Calculated properties

Formula & System & Theory & Remark & out-of-plane ε$_{r}$ between E = −1 and +1 MV/cm & out-of-plane ΔP at 1 MV/cm [μC/cm2] & out-of-plane W$_{st}$ at 1 MV/cm [J/cm³] \\
\hline
perovskite CaHfO3 & (110) film at 0% biaxial strain, space group P-1, pseudocubic axes a ≤ b, single domain at 0 K and fixed strain & LDA & not checked against measurements & 34.9 & 3.00 & 1.50 \\